First-principles data

With GGA-PBEsol, we obtain for the (010) facet of CuNa2F4 (P21/c) (9.2 Å thick film) a highest spin magnetic moment among all atomic sites of 0.703 μ_B.

Calculations on the (001) facet of NbVO4 (I41/a) (7.6 Å thick film) with WC yield a highest spin magnetic moment among all atomic sites of 1.756 μ_B.

With GGA-PBEsol, we obtain for the (100) facet of VCuK2Se4 (Fddd) (5.5 Å thick film) a highest spin magnetic moment among all atomic sites of 1.809 μ_B.

Calculations on the (100) surface of CdCoOS (P4/nmm) (11.2 Å film) with HISS yield a highest spin magnetic moment among all atomic sites of 2.577 μ_B.